First-principles data

Task: estimate the r2SCAN meta-GGA result for MgAlY₆C₂ (space group P4/mmm) (1 + 1 superlattice).
Answer: density of states within about 0.4 eV of the Fermi level 0.628 states/eV per atom

Q: What does optB88-vdW give for YbPdSb (space group F4̄3m) (remark: doubtful: it includes the strain energy of another functional's geometry)?
A: The energy of formation is -0.9 eV/atom.